[HISS] V_O with added Cl near the a-SiO₂/a-InGaZnO₄ interface (model 2), d_int = 5.7 Å (in a-SiO₂, from interface #1) (remark: one site in one model; one charge is only metastable; the same calculation in HSE06 missed its lab check): transition level above valence band of amorphous InGaZnO4 (+1/0) = 4.30 eV
[r2SCAN meta-GGA] defect complex V_O + 2 H near the heterointerface of an amorphous Al₂O₃ film on amorphous InGaZnO₄, d_int = 1.6 Å (in a-InGaZnO₄, from interface #2) (remark: one site in one model; one charge is only metastable; the glass itself may hold the carrier; the passivant doesn't stay bonded at the defect; the same calculation in HSE06 missed its lab check): transition level above valence band of amorphous InGaZnO4 (+2/0) = 2.40 eV
[HSE06 hybrid DFT] interstitial H near the interface of amorphous HfO2 on amorphous InGaZnO4, 1.3 Å into the amorphous HfO2 from interface 1, bonded to 1 O at charge +1, bonded to 2 Hf at charge -1 (remark: one site in one model; one charge is only metastable; includes a wider rearrangement of the stack; its depth differs with its charge; this method missed its lab check): transition level above valence band of amorphous InGaZnO4 (+1/-1) = 3.77 eV, transition level below conduction band of amorphous InGaZnO4 (+1/-1) = -1.15 eV, transition level above valence band of amorphous HfO2 (+1/-1) = 3.47 eV, transition level below conduction band of amorphous HfO2 (+1/-1) = 2.08 eV